Task: estimate the DFT-r2SCAN result for MgF₂ (Pa3̄, No. 205).
Answer: κ_lat along the a axis at 300 K from the phonon Boltzmann equation in r2SCAN 9.76 W/(m·K), κ_lat,b (300 K, BTE, r2SCAN) 9.76 W/(m·K), lattice thermal conductivity along [001] at 300 K obtained by solving the BTE with r2SCAN force constants 9.76 W/(m·K), MFP below which phonons contribute 50% of κ_lat at 300 K (r²SCAN, BTE) 8.8 nm, Tr(κL)/3 of the isotopically pure material at 300 K (BTE, r2SCAN functional) 9.86 W/(m·K) and four-phonon contribution to the total scattering rate of heat-carrying phonons at 300 K (BTE, r2SCAN) 6.0 %
Experiment gives MgF2 (P42/mnm) a thermal conductivity of 21 W/(m K) (single crystal, in the basal plane) and a thermal conductivity of 0.21 W/(cm K) (single crystal, along c, at 273 or 293 K).

Task: estimate the DFT-r2SCAN result for SrLaCuS₃ (Pnma, No. 62).
Answer: κ_lat along the a axis at 300 K from the phonon Boltzmann equation in r2SCAN 2.15 W/(m·K), κ_lat,b (300 K, BTE, r2SCAN) 2.78 W/(m·K), lattice thermal conductivity along [001] at 300 K obtained by solving the BTE with r2SCAN force constants 2.01 W/(m·K), MFP below which phonons contribute 50% of κ_lat at 300 K (r²SCAN, BTE) 25.8 nm, Tr(κL)/3 of the isotopically pure material at 300 K (BTE, r2SCAN functional) 2.32 W/(m·K) and four-phonon contribution to the total scattering rate of heat-carrying phonons at 300 K (BTE, r2SCAN) 6.4 %

Q: What does DFT-r2SCAN give for HgTaO₃ (P4̄n2, No. 118)?
A: The κ_lat along the a axis at 300 K from the phonon Boltzmann equation in r2SCAN is 1.91 W/(m·K), the κ_lat,b (300 K, BTE, r2SCAN) is 1.91 W/(m·K), the lattice thermal conductivity along [001] at 300 K obtained by solving the BTE with r2SCAN force constants is 2.11 W/(m·K), the MFP below which phonons contribute 50% of κ_lat at 300 K (r²SCAN, BTE) is 7.3 nm, the Tr(κL)/3 of the isotopically pure material at 300 K (BTE, r2SCAN functional) is 2.00 W/(m·K) and the four-phonon contribution to the total scattering rate of heat-carrying phonons at 300 K (BTE, r2SCAN) is 9.1 %.

Task: estimate the r²SCAN+rVV10 result for TlCuSe₄ (Pna2₁, No. 33).
Answer: κ_lat along the a axis at 300 K from the phonon Boltzmann equation in r2SCAN 0.25 W/(m·K), κ_lat,b (300 K, BTE, r2SCAN) 0.21 W/(m·K), lattice thermal conductivity along [001] at 300 K obtained by solving the BTE with r2SCAN force constants 0.50 W/(m·K), MFP below which phonons contribute 50% of κ_lat at 300 K (r²SCAN, BTE) 3.5 nm, Tr(κL)/3 of the isotopically pure material at 300 K (BTE, r2SCAN functional) 0.32 W/(m·K) and four-phonon contribution to the total scattering rate of heat-carrying phonons at 300 K (BTE, r2SCAN) 14.0 %

Task: estimate the DFT-r2SCAN result for CuCdAlS₃ (Cm, No. 8).
Answer: κ_lat along the a axis at 300 K from the phonon Boltzmann equation in r2SCAN 4.94 W/(m·K), κ_lat,b (300 K, BTE, r2SCAN) 6.93 W/(m·K), lattice thermal conductivity along [001] at 300 K obtained by solving the BTE with r2SCAN force constants 5.09 W/(m·K), MFP below which phonons contribute 50% of κ_lat at 300 K (r²SCAN, BTE) 169.8 nm, Tr(κL)/3 of the isotopically pure material at 300 K (BTE, r2SCAN functional) 5.80 W/(m·K) and four-phonon contribution to the total scattering rate of heat-carrying phonons at 300 K (BTE, r2SCAN) 17.7 %

Task: estimate the DFT-r2SCAN result for RhSnSbO6 (Pc).
Answer: κ_lat along the a axis at 300 K from the phonon Boltzmann equation in r2SCAN 23.26 W/(m·K), κ_lat,b (300 K, BTE, r2SCAN) 24.38 W/(m·K), lattice thermal conductivity along [001] at 300 K obtained by solving the BTE with r2SCAN force constants 21.63 W/(m·K), MFP below which phonons contribute 50% of κ_lat at 300 K (r²SCAN, BTE) 164.5 nm, Tr(κL)/3 of the isotopically pure material at 300 K (BTE, r2SCAN functional) 23.68 W/(m·K) and four-phonon contribution to the total scattering rate of heat-carrying phonons at 300 K (BTE, r2SCAN) 2.1 %

Task: estimate the r²SCAN+rVV10 result for Cs3AlBi2 (P21/c).
Answer: κ_lat along the a axis at 300 K from the phonon Boltzmann equation in r2SCAN 0.19 W/(m·K), κ_lat,b (300 K, BTE, r2SCAN) 0.16 W/(m·K), lattice thermal conductivity along [001] at 300 K obtained by solving the BTE with r2SCAN force constants 0.16 W/(m·K), MFP below which phonons contribute 50% of κ_lat at 300 K (r²SCAN, BTE) 7.0 nm, Tr(κL)/3 of the isotopically pure material at 300 K (BTE, r2SCAN functional) 0.17 W/(m·K) and four-phonon contribution to the total scattering rate of heat-carrying phonons at 300 K (BTE, r2SCAN) 15.9 %

Task: estimate the DFT-r2SCAN result for SrSiTeO₆ (P312, No. 149).
Answer: κ_lat along the a axis at 300 K from the phonon Boltzmann equation in r2SCAN 12.96 W/(m·K), κ_lat,b (300 K, BTE, r2SCAN) 12.96 W/(m·K), lattice thermal conductivity along [001] at 300 K obtained by solving the BTE with r2SCAN force constants 6.29 W/(m·K), MFP below which phonons contribute 50% of κ_lat at 300 K (r²SCAN, BTE) 36.0 nm, Tr(κL)/3 of the isotopically pure material at 300 K (BTE, r2SCAN functional) 10.88 W/(m·K) and four-phonon contribution to the total scattering rate of heat-carrying phonons at 300 K (BTE, r2SCAN) 4.8 %

Task: estimate the r²SCAN+rVV10 result for CuIn₂AsTe₂ (I4̄m2, No. 119).
Answer: κ_lat along the a axis at 300 K from the phonon Boltzmann equation in r2SCAN 9.74 W/(m·K), κ_lat,b (300 K, BTE, r2SCAN) 9.74 W/(m·K), lattice thermal conductivity along [001] at 300 K obtained by solving the BTE with r2SCAN force constants 6.48 W/(m·K), MFP below which phonons contribute 50% of κ_lat at 300 K (r²SCAN, BTE) 130.8 nm, Tr(κL)/3 of the isotopically pure material at 300 K (BTE, r2SCAN functional) 8.73 W/(m·K) and four-phonon contribution to the total scattering rate of heat-carrying phonons at 300 K (BTE, r2SCAN) 18.3 %

Task: estimate the DFT-r2SCAN result for InO (I4/mmm, No. 139).
Answer: κ_lat along the a axis at 300 K from the phonon Boltzmann equation in r2SCAN 25.16 W/(m·K), κ_lat,b (300 K, BTE, r2SCAN) 25.16 W/(m·K), lattice thermal conductivity along [001] at 300 K obtained by solving the BTE with r2SCAN force constants 20.37 W/(m·K), MFP below which phonons contribute 50% of κ_lat at 300 K (r²SCAN, BTE) 122.0 nm, Tr(κL)/3 of the isotopically pure material at 300 K (BTE, r2SCAN functional) 23.59 W/(m·K) and r2SCAN four-phonon scattering fraction for heat-carrying modes at 300 K 6 %

Q: What does r²SCAN+rVV10 give for BeCl2 (I41/acd)?
A: The κ_lat along the a axis at 300 K from the phonon Boltzmann equation in r2SCAN is 1.41 W/(m·K), the κ_lat,b (300 K, BTE, r2SCAN) is 1.41 W/(m·K), the lattice thermal conductivity along [001] at 300 K obtained by solving the BTE with r2SCAN force constants is 1.82 W/(m·K), the MFP below which phonons contribute 50% of κ_lat at 300 K (r²SCAN, BTE) is 21.7 nm, the Tr(κL)/3 of the isotopically pure material at 300 K (BTE, r2SCAN functional) is 1.57 W/(m·K) and the four-phonon contribution to the total scattering rate of heat-carrying phonons at 300 K (BTE, r2SCAN) is 9.0 %.

Task: estimate the DFT-r2SCAN result for MgP2 (Pna21).
Answer: κ_lat along the a axis at 300 K from the phonon Boltzmann equation in r2SCAN 10.81 W/(m·K), κ_lat,b (300 K, BTE, r2SCAN) 11.89 W/(m·K), lattice thermal conductivity along [001] at 300 K obtained by solving the BTE with r2SCAN force constants 14.98 W/(m·K), MFP below which phonons contribute 50% of κ_lat at 300 K (r²SCAN, BTE) 128.4 nm, Tr(κL)/3 of the isotopically pure material at 300 K (BTE, r2SCAN functional) 12.68 W/(m·K) and four-phonon contribution to the total scattering rate of heat-carrying phonons at 300 K (BTE, r2SCAN) 7.5 %

Task: estimate the DFT-r2SCAN result for Cu2ZnGeTeS3 (Cm).
Answer: κ_lat along the a axis at 300 K from the phonon Boltzmann equation in r2SCAN 7.29 W/(m·K), κ_lat,b (300 K, BTE, r2SCAN) 5.82 W/(m·K), lattice thermal conductivity along [001] at 300 K obtained by solving the BTE with r2SCAN force constants 6.60 W/(m·K), MFP below which phonons contribute 50% of κ_lat at 300 K (r²SCAN, BTE) 132.4 nm, Tr(κL)/3 of the isotopically pure material at 300 K (BTE, r2SCAN functional) 6.58 W/(m·K) and four-phonon contribution to the total scattering rate of heat-carrying phonons at 300 K (BTE, r2SCAN) 13.0 %

Q: What does r²SCAN+rVV10 give for BeSnSb2 (I-42d)?
A: The κ_lat along the a axis at 300 K from the phonon Boltzmann equation in r2SCAN is 20.97 W/(m·K), the κ_lat,b (300 K, BTE, r2SCAN) is 20.97 W/(m·K), the lattice thermal conductivity along [001] at 300 K obtained by solving the BTE with r2SCAN force constants is 18.27 W/(m·K), the MFP below which phonons contribute 50% of κ_lat at 300 K (r²SCAN, BTE) is 650.9 nm, the Tr(κL)/3 of the isotopically pure material at 300 K (BTE, r2SCAN functional) is 20.63 W/(m·K) and the four-phonon contribution to the total scattering rate of heat-carrying phonons at 300 K (BTE, r2SCAN) is 7.8 %.

Task: estimate the r²SCAN+rVV10 result for GeSi5 (Pmma).
Answer: κ_lat along the a axis at 300 K from the phonon Boltzmann equation in r2SCAN 69.94 W/(m·K), κ_lat,b (300 K, BTE, r2SCAN) 64.13 W/(m·K), lattice thermal conductivity along [001] at 300 K obtained by solving the BTE with r2SCAN force constants 32.75 W/(m·K), MFP below which phonons contribute 50% of κ_lat at 300 K (r²SCAN, BTE) 352.6 nm, Tr(κL)/3 of the isotopically pure material at 300 K (BTE, r2SCAN functional) 60.86 W/(m·K) and four-phonon contribution to the total scattering rate of heat-carrying phonons at 300 K (BTE, r2SCAN) 5.0 %

Task: estimate the r²SCAN+rVV10 result for HfAs2S2 (P-3m1) (remark: without scattering by electrons).
Answer: κ_lat along the a axis at 300 K from the phonon Boltzmann equation in r2SCAN 31.72 W/(m·K), κ_lat,b (300 K, BTE, r2SCAN) 31.72 W/(m·K), lattice thermal conductivity along [001] at 300 K obtained by solving the BTE with r2SCAN force constants 1.39 W/(m·K), Tr(κL)/3 of the isotopically pure material at 300 K (BTE, r2SCAN functional) 21.68 W/(m·K) and highest directional κL at 300 K (r2SCAN+vdW) 31.7 W/(m·K)